Calculated properties

Crystal & Symmetry & System & Method & Result \\
\hline
PbK$_2$SSe & P-1, no. 2 & Se-site Te, 1-in-6 replacement & hybrid DFT (HSE06) & a 4.397 Å; b-axis length 9.145 Å; c 9.659 Å; mean dopant-site bond length (CN = 2) 3.098 Å; volume change per atom 1.524 % \\
Bi2O2BrI & - & sheet & DFT (r2SCAN) & a 3.960 Å; distance between the outermost atomic planes 5.933 Å \\